{"formula": "diamond cubic Si", "sg": "Fd-3m", "case": "Bi on Si's site next to a vacancy of Si, charge -1, spin 1, about C3v symmetry, nucleus: Bi with 3 Si at 2.71 Å, part of the defect, 3.27 Å from the atom with the most spin", "xc": "DD-PBE0 on HSE06 geometries", "remark": "rough, as it's sensitive to the k-mesh; the isotropic part lacks core polarization", "²⁰⁹Bi isotropic hyperfine parameter a [MHz]": 4.67, "anisotropic ²⁰⁹Bi hyperfine constant b (A∥ = a + 2b) [MHz]": 4.53}